{"compound": "Sc3Sb2 (scandium antimonide)", "space_group": "P4/nmm, #129", "system": "wavelength: 633, thickness: 10", "method": "r2SCAN+rVV10", "minimum ħω_p over polarizations [eV]": 1.40, "ratio of the two largest principal plasma energies (smaller/larger)": 1, "reflectance (633 nm) [%]": 38, "LSPR quality factor −ε′/ε″ (λ = 633 nm)": 0.00, "CIELAB lightness": 68, "a*": 1}